Simulation summary

Formula & System & Functional & Remark & Result \\
\hline
N-substituted O site in an a-SiO₂ stack with Mo(110) electrodes on both sides and 1.8 more O per square nanometre & amorphous SiO₂ region, 4.7 Å away from the last atomic plane of the electrode at interface 1, bonded to 2×Si, 8.9×10¹³ cm⁻² & LAK & one site in one model; includes a wider rearrangement of the stack; not checked against measurements & E^f at EF of the metal electrode, vs. N₂ and O₂ molecules 3.83 eV \\
polar orthorhombic (Pca21) HfO2 with La on 3.12% of the cation sites and F on 1.56% of the anion sites & stress-free, one quasi-random Hf31LaO63F cell, single domain, axis 1 the long one and 3 along the polarization as counted from fluorite & LDA & not checked against measurements & piezoelectric strain coefficient d33 -2.8 pm/V; piezoelectric strain coefficient d31 -1.5 pm/V; piezoelectric strain coefficient d32 -1.6 pm/V; piezoelectric strain coefficient d15 -1.4 pm/V; piezoelectric strain coefficient d24 7.5 pm/V; substrate-clamped piezoelectric response d33,f along c -3.92 pm/V \\
dissociative ionization of gaseous GeH₃I into GeH₂I + H⁺ + 2 e⁻ by electron impact & - & ωB97M-V//ωB97X-D3(BJ) & not checked against measurements & 0 K thermochemical limit for the reaction 16.86 eV \\
w-Al₀.₆₇Sc₀.₃₃N:B with B at 16.7% of cation sites & (0001) film, equibiaxial strain +1%, one SQS realization (Al₂₄Sc₁₆B₈N₄₈), lowest unconstrained path found for polarization switching in 48 f.u. & r2SCAN & not checked against measurements & energy barrier to polarisation reversal, ΔEb 75.7 meV per formula unit \\
a-Al₂O₃ with an OH site density of 7.2 sites/nm² & reaction O-H* + MoCl5 → O-MoCl4* + HCl at a full inhibitor layer of benzotriazole (bound by benzotriazole + OH* → C6H4N3* + H2O; 3.6 per nm²), 1.11 nm² surface unit cell & r2SCAN+rVV10 & not checked against measurements; a structure isn't fully relaxed; from a constrained structure, not a true saddle; one patch of a glass that a learned potential made; the slab has a lower form & ETS relative to the separated reactants 3.30 eV; transition-state energy relative to the adsorbed state 3.90 eV; ΔETS = ETS(with inhibitor) − ETS(without inhibitor), best site on each surface 4.61 eV \\
vapor-phase conversion of SiF₄ and Si₂H₆ into SiHF₃ and SiH₃SiH₂F by exchange of ligands & - & transition-state theory with Eckart tunneling on ωB97M-V//ωB97X-D3(BJ) & not checked against measurements & log10(k∞/cm³ molecule⁻¹ s⁻¹) at 100 °C -37.2; log10(k∞/cm³ molecule⁻¹ s⁻¹) at 200 °C -32.2; log10(k∞/cm³ molecule⁻¹ s⁻¹) at 300 °C -28.9; log10(k∞/cm³ molecule⁻¹ s⁻¹) at 400 °C -26.6 \\
amorphous In-Ga-Zn oxide (In:Ga:Zn = 2:1:2) & Zn atom (bonded to 4 O; 3.51 Å from the defect) at an O vacancy (charge 0; the missing O was bonded to 2 In and 2 Zn; nearest metals Zn at 1.6 Å, Zn at 1.7 Å, In at 1.9 Å, In at 2.6 Å and Ga at 3.4 Å) & r2SCAN & not checked against measurements; a learned potential made the glass; with the core hole its sign may differ & initial-state contribution to the Zn 1s binding energy shift from the average over Zn atoms in the defect-free film -0.16 eV; change in the atom's initial-state Zn 1s binding energy on introducing the defect -0.12 eV \\
amorphous Si₃N₄ surface with 4.3 NH₂ nm⁻² and 4.3 NH nm⁻² & (ethylcyclopentadienyl)(pyrrolyl)ruthenium adsorbed, 1.16 nm² surface unit cell & r2SCAN+rVV10 & not checked against measurements; one patch of a glass that a learned potential made; the slab has a lower form & non-dissociative adsorption energy (negative if bound) -0.95 eV \\